Computed values

low-density amorphous InGaZnO₄ (5.53 g/cm³), O atom (bonded to 2 In and 2 Zn at 2.04 to 2.10 Å), defect-free quenched configuration #3
functional: r2SCAN with semicore states
remark: such values missed their lab check; a learned potential made the glass
C_Q(¹⁷O): 4.50 MHz

a-InGaO (In:Ga = 1:5), O atom (bonded to 3 Ga; 3.28 Å from the defect) at interstitial H (charge -1; as H on metal; nearest metals Ga at 1.6 Å, In at 2.5 Å, Ga at 3.0 Å, Ga at 3.2 Å and Ga at 3.5 Å)
functional: LAK on r2SCAN geometries
remark: such values missed their lab check; a learned potential made the glass; usually not the lowest form at this charge
C_Q(¹⁷O): 4.51 MHz

amorphous oxide with a metal composition of In:Ga:Zn = 2:1:2, O atom (bonded to 2 Ga and 1 Zn; 3.65 Å from the defect) at an O vacancy holding one H (charge +1; as H on metal; the missing O was bonded to 1 In, 1 Ga and 1 Zn; nearest metals Ga at 1.8 Å, Zn at 1.9 Å, In at 2.2 Å, In at 3.5 Å and Ga at 3.5 Å)
functional: r2SCAN meta-GGA
remark: such values missed their lab check; a learned potential made the glass
C_Q(¹⁷O): 4.41 MHz
quadrupolar asymmetry parameter ηQ: 0.27

amorphous In-Ga-Zn oxide (In:Ga:Zn = 10:1:1), O atom (bonded to 4 In; to 3 In without the defect; 2.70 Å from the defect) at interstitial H (charge -1; as H on metal; nearest metals In at 1.8 Å, In at 2.7 Å, In at 2.7 Å, In at 3.1 Å and In at 3.1 Å)
functional: HSE06 on r2SCAN geometries
remark: such values missed their lab check; a learned potential made the glass; usually not the lowest form at this charge
C_Q(¹⁷O): -3.41 MHz

amorphous In-Ga-Zn oxide (In:Ga:Zn = 2:2:1), O atom (bonded to 2 In and 1 Ga; to 1 In, 1 Ga and 1 Zn without the defect; 3.09 Å from the defect) at interstitial H (charge -1; as a hydroxyl; nearest metals Zn at 2.5 Å, In at 2.7 Å, In at 2.8 Å, Ga at 2.9 Å and Zn at 2.9 Å)
functional: HSE06 on r2SCAN geometries
remark: such values missed their lab check; a learned potential made the glass; it may ionize in a larger cell; metals trap two of the electrons, and in HSE06 such forms are almost never as stable as charge +1; includes a lasting rearrangement of the glass; the sign means little, as η is near 1
C_Q(¹⁷O): -3.47 MHz

a-InZnO (In:Zn = 1:3), O atom (bonded to 3 In and 1 Zn; 3.97 Å from the defect) at an O vacancy holding one H (charge -1; as H on metal; the missing O was bonded to 2 In and 2 Zn; nearest metals Zn at 1.8 Å, In at 2.0 Å, In at 2.3 Å, Zn at 2.4 Å and Zn at 3.3 Å)
functional: r2SCAN meta-GGA
remark: such values missed their lab check; a learned potential made the glass; it may ionize in a larger cell; metals trap two of the electrons, and in HSE06 such forms are almost never as stable as charge +1
C_Q(¹⁷O): 1.79 MHz
quadrupolar asymmetry parameter ηQ: 0.75

a-GaZnO (Ga:Zn = 5:1), O atom (bonded to 2 Ga and 1 Zn; 2.82 Å from the defect) at an O vacancy (charge +2; the missing O was bonded to 1 Ga and 2 Zn; nearest metals Ga at 2.3 Å, Zn at 2.9 Å, Ga at 2.9 Å, Zn at 2.9 Å and Ga at 3.3 Å)
functional: LAK on r2SCAN geometries
remark: such values missed their lab check; a learned potential made the glass; the sign means little, as η is near 1
C_Q(¹⁷O): -4.15 MHz

amorphous oxide with a metal composition of In:Ga:Zn = 1:3:6, O atom (bonded to 2 Ga and 1 Zn; 3.92 Å from the defect) at interstitial H (charge +1; as a hydroxyl; nearest metals Zn at 2.4 Å, Ga at 2.4 Å, Ga at 2.5 Å, Ga at 2.5 Å and Zn at 2.6 Å)
functional: r2SCAN meta-GGA
remark: such values missed their lab check; a learned potential made the glass; includes a lasting rearrangement of the glass
C_Q(¹⁷O): 5.07 MHz
quadrupolar asymmetry parameter ηQ: 0.58